DFT results

[GGA-PBEsol] GeBiSbTe4, two-dimensional crystal, -1.5% uniaxial strain along a shortest lattice vector: computed direct band gap = 0.557 eV
[HSE06@PBE] Al2PSb (P3m1), -3% uniaxial strain along [11-20], other dimensions held: computed direct band gap = 0.827 eV